Simulation summary

| Formula | Space group | System | Method | Remark | Result | expt. |
|---|---|---|---|---|---|---|
| Rh2NiInB | P2/m | - | EV93 | - | electronic DOS in a window of about ±0.4 eV centered on the Fermi energy 0.392 states/eV per atom | - |
| filled β-Mn-type Mo3Pd2N | - | - | r2SCAN+D3(BJ) | - | electronic DOS in a window of about ±0.4 eV centered on the Fermi energy 0.500 states/eV per atom | - |
| W4Mo3 | C2/m | (001) surface, 5.2 Å film | GGA-PBEsol | - | surface energy 4.09 J/m^2 | - |
| ZrNi2Sn | P63/mmc | - | HSE | - | calculated electronic band gap 0.00 eV | ZrNi2Sn (Heusler, Fm-3m): band gap = 0 eV (a metal, no gap) |
| Cu2CdIn2Se5 | Cm | - | r²SCAN | - | shortest interatomic distance 2.408 Å | - |
| (100)-oriented Sn2GeSiO8 surface | Imm2 | 9.7 Å thick film | GGA-PBEsol | - | VBM depth below vacuum 7.26 eV | - |
| (010)-oriented Ti3Mo5 surface | C2/m | 4.5 Å thick film | r²SCAN | - | electronic DOS in a window of about ±0.2 eV centered on the Fermi energy 1.522 states/eV per atom | - |
| Ba2S | P4/nmm | point defect P_S, 1 in every 8 substituted | HSE | - | electronic DOS in a window of about ±0.4 eV centered on the Fermi energy 0.582 states/eV per atom | - |
| TiSn2TaS8 | - | point defect V_S^0 (next to 1 Sn and 2 Ta) in a sheet, 36-atom supercell | r2SCAN+SOC | doubtful | work function Φ 5.49 eV | - |
| (10-10)-oriented TiMn2O6 surface | P-31m | 16.5 Å thick film | GGA-PBEsol | not the ground state | surface energy 1.90 J/m^2 | - |
| (10-10)-oriented BaSr surface | P-3m1 | 11.0 Å thick film | MS0 | - | work function Φ 2.37 eV | - |
| CaIrB | C2/m | - | HISS | - | calculated electronic band gap 0.00 eV | - |
| Sc3In2Se6 | - | (010) film, about 12 Å thick (on the ordered crystal's own axes), with Ga for the outermost In | GGA-PBEsol | - | work function Φ 5.08 eV | - |
| Ti4W | P21/m | - | GGA-PBEsol | - | V/N 16.2 Å³ per atom | - |
| TaAu4 | C2/m | point defect H_i^0, 30-atom supercell | r²SCAN | - | largest displacement magnitude among host-lattice atoms 0.227 Å | - |
| BaCoSO | P21/m | point defect Sr_Ba, 1 in every 8 substituted | PBEsol+DMFT | - | max. long-lived d moment (PM state) 2.815 μB; largest unscreened (instantaneous) d-shell local moment 2.853 μB | - |